First-principles data

PBEsol+D3(BJ) gives Bi1 I4 Te2 (P-1, triclinic) a calculated Eg of 0.83 eV.